Simulation summary

At the vdW-DF-cx level, 1T-TiS2 (strained +3.6% in shear between [1-100] and [11-20]) shows a density of states within about 0.2 eV of the Fermi level of 0.196 states/eV per atom, a mean Fermi velocity of 3.225 10⁵ m/s, an energy relative to the unstrained cell of 4.337 meV/atom and a shear stress of 2.126 GPa. At the rev-vdW-DF2+SOC level, TiPtSSe3 (Pm) shows a density of states within about 0.2 eV of the Fermi level of 0.075 states/eV per atom.